Computed values

## 4H-carborundum, point defect Li_{Si}, 4H, Si(k) site, q = -3, defect concentration 1×10²⁰ cm⁻³, free-carrier scattering neglected, directionally averaged
PBEsol (partly with r²SCAN force constants) + T-matrix and Boltzmann transport results
remark: the same calculation in r2SCAN missed its lab check on dopants that give free carriers; the defect's scattering is probably a little low
κ_ph at T = 200 K: 463 W/(m·K)
κ_ph at T = 400 K: 187 W/(m·K)
κ_ph at T = 600 K: 121 W/(m·K)